DFT-r2SCAN run on LiTi3O5 [Cm], element: Li finished: mean binding energy of lithium atoms occupying interstitial voids = 1.25 eV per atom, average Li intercalation voltage = 1.25 V, relative volume change on filling with lithium = 1.8 %, E_hull of the Li-filled phase (that phase excluded from the hull) = 21 meV/atom, largest strain induced by full lithium uptake = 2.1 %
r2SCAN+U run on BiCo2F9 [C2, No. 5] finished: enthalpy of formation = -2.25 eV per atom
DFT-r2SCAN run on sodium antimony hexafluoride [Fm-3m, No. 225] finished: r2SCAN high-frequency relative permittivity = 1.71
DFT-PBE run on TiOsB [Cmcm, No. 63] finished: mass per unit volume = 11.82 g/cm^3, E_compound − E_competing phases = 191 meV/atom, cohesive energy per atom = 7.22 eV per atom, total DOS at the Fermi energy = 0.55 per eV per atom
r2SCAN+rVV10 run on Te2Se [C2, No. 5] finished: V/N = 31.4 Å³ per atom
DFT-HSE06 run on RbCoF4 [P4/mmm, No. 123] finished: enthalpy of formation = -2.54 eV per atom
DFT-PBEsol run on AuSbTe [C2/m, No. 12] finished: enthalpy of formation = -0.12 eV per atom
DFT-r2SCAN run on NiTaS2 [Pnma, No. 62], non-spin-polarized finished: shear modulus of elasticity = 65.9 GPa, Young's modulus = 166 GPa